Within r2SCAN ΔSCF, a Zn atom (neighbours O at 1.94, 1.97, 2.07 and 2.42 Å; H at 1.64 Å; nearest metal Zn at 2.93 Å; 1.64 Å from the defect) at an O vacancy holding one H (charge +1; as H on metal; the missing O was bonded to 1 In and 3 Zn; nearest metals Zn at 1.8 Å, In at 2.1 Å, Zn at 2.4 Å, Zn at 2.4 Å and In at 3.6 Å) in a-In–Ga–Zn–O with cation ratio In:Ga:Zn = 5:1:6 (remark: not checked against measurements; a learned potential made the glass; without the cell's charged background, about 0.2 eV higher per unit of positive charge) is found to have a core-level Zn 2p binding-energy shift (relative to its element's mean in the defect-free film) of 0.07 eV.
Within HSE06 ΔSCF on r2SCAN geometries, a Zn atom (with a share of the trapped electrons; neighbours O at 1.95, 2.05 and 2.16 Å; nearest metal Ga at 2.39 Å; 3.61 Å from the defect) at an O vacancy holding one H (charge -1; as H on metal; the missing O was bonded to 1 Ga and 2 Zn; nearest metals Zn at 1.6 Å, Zn at 1.9 Å, Ga at 2.0 Å, Zn at 2.9 Å and Ga at 3.3 Å) in a-In–Ga–Zn–O with cation ratio In:Ga:Zn = 1:1:2 (remark: not checked against measurements; a learned potential made the glass; it may ionize in a larger cell; metals trap two of the electrons, and in HSE06 such forms are almost never as stable as charge +1; without the cell's charged background, about 0.2 eV higher per unit of positive charge) is found to have a core-level Zn 2p binding-energy shift (relative to its element's mean in the defect-free film) of -0.14 eV.
A Zn atom (neighbours O at 1.90, 1.98 and 2.04 Å; H at 1.74 Å; nearest metal Ga at 2.85 Å; 1.74 Å from the defect) at an O vacancy holding one H (charge +1; as H on metal; the missing O was bonded to 2 In and 1 Zn; nearest metals Zn at 1.8 Å, In at 2.1 Å, In at 2.1 Å, Ga at 3.3 Å and Zn at 3.5 Å) in amorphous InGaZnO4 (cooled at 3 K/ps) was studied in r2SCAN ΔSCF (remark: not checked against measurements; a learned potential made the glass; without the cell's charged background, about 0.2 eV higher per unit of positive charge), where its core-level Zn 2p binding-energy shift (relative to its element's mean in the defect-free film) equals 0.70 eV.
A Zn atom (neighbours O at 1.93, 2.00 and 2.03 Å; H at 1.60 Å; nearest metal Ga at 2.90 Å; 1.6 Å from the defect) at interstitial H (charge -1; as H on metal; nearest metals Zn at 1.6 Å, Zn at 1.9 Å, Ga at 2.2 Å, Ga at 3.0 Å and Ga at 3.1 Å) in amorphous Ga-Zn oxide (Ga:Zn = 1:1) was studied in LAK ΔSCF on r2SCAN geometries (remark: not checked against measurements; a learned potential made the glass; usually not the lowest form at this charge; without the cell's charged background, about 0.2 eV higher per unit of positive charge), where its core-level Zn 2p binding-energy shift (relative to its element's mean in the defect-free film) equals -0.06 eV.
Within HSE06 ΔSCF on r2SCAN geometries, a Zn atom (neighbours O at 1.98, 2.00 and 2.12 Å; H at 1.60 Å; nearest metal Ga at 2.85 Å; 1.6 Å from the defect) at an O vacancy holding one H (charge +1; as H on metal; the missing O was bonded to 2 In, 1 Ga and 1 Zn; nearest metals Zn at 1.9 Å, In at 2.2 Å, Ga at 2.4 Å, In at 2.6 Å and Zn at 3.1 Å) in a-In–Ga–Zn–O with cation ratio In:Ga:Zn = 2:1:2 (remark: not checked against measurements; a learned potential made the glass; without the cell's charged background, about 0.2 eV higher per unit of positive charge) is found to have a core-level Zn 2p binding-energy shift (relative to its element's mean in the defect-free film) of 0.64 eV.
Within r2SCAN ΔSCF, a Zn atom (neighbours O at 1.88, 2.01 and 2.02 Å; H at 1.63 Å; nearest metal Zn at 2.72 Å; 1.63 Å from the defect) at an O vacancy holding one H (charge -1; as H on metal; the missing O was bonded to 1 Ga and 2 Zn; nearest metals Zn at 1.6 Å, Zn at 1.7 Å, Zn at 2.1 Å, Zn at 2.2 Å and Zn at 3.3 Å) in amorphous In-Ga-Zn oxide (In:Ga:Zn = 1:1:4) (remark: not checked against measurements; a learned potential made the glass; it may ionize in a larger cell; metals trap two of the electrons, and in HSE06 such forms are almost never as stable as charge +1; includes a lasting rearrangement of the glass; without the cell's charged background, about 0.2 eV higher per unit of positive charge) is found to have a core-level Zn 2p binding-energy shift (relative to its element's mean in the defect-free film) of 0.23 eV.
Within HSE06 ΔSCF, a Zn atom (bonded to 3 O at 1.86 to 1.95 Å; 3.1 Å from the defect's centre; 1.6 Å into the amorphous InGaZn4O7 from the interface) at an O vacancy with 2 N in place of 2 O beside it (charge +3; spin moment 1 μB; 1.3 Å into the amorphous Al2O3 from the interface) in a stack of amorphous InGaZn4O7 capped with amorphous Al2O3 (remark: atoms' shifts narrowly missed their lab check; one small model of the interface; the mean of any spin-split line; includes a wider rearrangement of the stack; atoms move off their sites) is found to have a core-level Zn 2p binding-energy shift (relative to the same atom without the defect) of 1.05 eV.
Within HSE06 ΔSCF on r2SCAN geometries, a Zn atom (neighbours O at 1.86, 1.87 and 1.89 Å; nearest metal Zn at 3.18 Å; 2.5 Å from the defect) at interstitial H (charge +1; as a hydroxyl; nearest metals Zn at 2.5 Å, In at 2.6 Å, In at 2.7 Å, In at 2.9 Å and In at 3.2 Å) in a-In–Ga–Zn–O with cation ratio In:Ga:Zn = 2:1:1 (remark: not checked against measurements; a learned potential made the glass; without the cell's charged background, about 0.2 eV higher per unit of positive charge) is found to have a core-level Zn 2p binding-energy shift (relative to its element's mean in the defect-free film) of 0.11 eV.
Within LAK ΔSCF on r2SCAN geometries, a Zn atom (neighbours O at 1.89, 1.99 and 2.00 Å; H at 1.71 Å; nearest metal Zn at 2.72 Å; 1.71 Å from the defect) at an O vacancy holding one H (charge -1; as H on metal; the missing O was bonded to 1 In and 3 Zn; nearest metals Zn at 2.0 Å, Zn at 2.1 Å, Zn at 2.4 Å, In at 2.5 Å and Zn at 3.1 Å) in amorphous In-Zn oxide (In:Zn = 1:3) (remark: not checked against measurements; a learned potential made the glass; it may ionize in a larger cell; metals trap two of the electrons, and in HSE06 such forms are almost never as stable as charge +1; includes a lasting rearrangement of the glass; without the cell's charged background, about 0.2 eV higher per unit of positive charge) is found to have a core-level Zn 2p binding-energy shift (relative to its element's mean in the defect-free film) of 0.05 eV.
Within r2SCAN ΔSCF, a Zn atom (neighbours O at 1.92, 1.95, 1.98 and 2.02 Å; nearest metal Zn at 2.88 Å) in a-In–Ga–Zn–O with cation ratio In:Ga:Zn = 1:3:2 (defect-free, melt-quenched sample 3) (remark: not checked against measurements; a learned potential made the glass) is found to have a core-level Zn 2p binding-energy shift (relative to its element's mean in the defect-free film) of -0.05 eV.
A Zn atom (neighbours O at 1.91, 1.96, 2.03 and 2.07 Å; nearest metal Ga at 2.98 Å) in a-In–Ga–Zn–O with cation ratio In:Ga:Zn = 2:3:1 (defect-free, melt-quenched sample 1) was studied in HSE06 ΔSCF on r2SCAN geometries (remark: not checked against measurements; a learned potential made the glass), where its core-level Zn 2p binding-energy shift (relative to its element's mean in the defect-free film) equals 0.42 eV.
A Zn atom (bonded to 4 O at 1.97 to 2.06 Å; 2.5 Å from the defect's centre; 2.1 Å into the amorphous InGaZnO4 from the interface) at interstitial H (charge +1; 0.1 Å into the amorphous InGaZnO4 from the interface) in a stack of a-SiO2 on a-InGaZnO4 (model 2) was studied in PBEsol ΔSCF on HSE06 geometries (remark: atoms' shifts narrowly missed their lab check; one small model of the interface), where its core-level Zn 2p binding-energy shift (relative to the same atom without the defect) equals 0.82 eV, its initial-state part of the Zn 2p shift (relative to the same atom without the defect) equals 0.74 eV and its final-state (screening) part of the Zn 2p shift (relative to the same atom without the defect) equals 0.08 eV.
Within LAK ΔSCF on r2SCAN geometries, a Zn atom (with a share of the trapped electrons; neighbours O at 1.99, 2.00 and 2.07 Å; nearest metal Zn at 2.50 Å; 1.88 Å from the defect) at an O vacancy (charge 0; the missing O was bonded to 1 Ga and 3 Zn; nearest metals Zn at 1.5 Å, Zn at 1.6 Å, Zn at 1.9 Å, Ga at 2.6 Å and Zn at 3.1 Å) in a-In–Ga–Zn–O with cation ratio In:Ga:Zn = 1:3:6 (remark: not checked against measurements; a learned potential made the glass; includes a lasting rearrangement of the glass) is found to have a core-level Zn 2p binding-energy shift (relative to its element's mean in the defect-free film) of -0.21 eV.
Within r2SCAN ΔSCF, a Zn atom (neighbours O at 1.89, 1.93, 1.95 and 2.24 Å; nearest metal In at 2.99 Å) in amorphous In-Ga-Zn oxide (In:Ga:Zn = 10:1:1) (defect-free, quenched sample 2) (remark: not checked against measurements; a learned potential made the glass) is found to have a core-level Zn 2p binding-energy shift (relative to its element's mean in the defect-free film) of 0.09 eV.
A Zn atom (neighbours O at 1.95, 1.99, 2.06 and 2.09 Å; nearest metal Zn at 2.89 Å) in amorphous In-Zn oxide (In:Zn = 1:2) (defect-free, quenched sample 1) was studied in LAK ΔSCF on r2SCAN geometries (remark: not checked against measurements; a learned potential made the glass), where its core-level Zn 2p binding-energy shift (relative to its element's mean in the defect-free film) equals 0.36 eV.
Within LAK ΔSCF on r2SCAN geometries, a Zn atom (neighbours O at 1.93, 1.97, 2.05 and 2.05 Å; nearest metal Ga at 3.16 Å; 2.48 Å from the defect) at interstitial H (charge +1; as a hydroxyl; nearest metals Zn at 2.4 Å, Zn at 2.5 Å, Zn at 2.6 Å, In at 2.8 Å and In at 3.6 Å) in a-In–Ga–Zn–O with cation ratio In:Ga:Zn = 4:2:3 (remark: not checked against measurements; a learned potential made the glass; includes a lasting rearrangement of the glass; without the cell's charged background, about 0.2 eV higher per unit of positive charge) is found to have a core-level Zn 2p binding-energy shift (relative to its element's mean in the defect-free film) of 0.22 eV.